First-principles data

Formula  Space group  Method  Theoretical band gap Eg [eV]  measured
Hg6S3F2  #42  HSE06  2.17  -
Rb2BaPuO6  #148  HSE06  2.49  -
AgTe  Pmmn  r2SCAN  0.00  AgTe (orthorhombic, Pnma): band gap = 0.73 eV
MgCoIO6  #149  HSE06  3.87  -
RbMgRhI6  #74  HSE06  1.02  -
CsCl-type TlBr  Pm-3m  DD-RSH-CAM with spin-orbit coupling  2.23  band gap = 2.68 eV (cubic, 298 K)
TlLuO2  #166  HSE06  1.99  -
CrSbTe  #31  r²SCAN+rVV10  0.00  -